Computed values

α-quartz SiO2(0001) at a coverage of 9.7 F nm⁻², etch step (*O)SiF3 + *Si-F → *O-*Si + SiF4(g) (SiF4 leaving, with a neighbour's F; once the site has reacted with 1 HF), lateral cell size: 1.44 nm²
functional: RPBE//r2SCAN+rVV10
remark: r2SCAN+rVV10 missed its lab check on barriers
activation barrier: 2.99 eV
ΔE‡_rev (adsorbed products → TS): 1.20 eV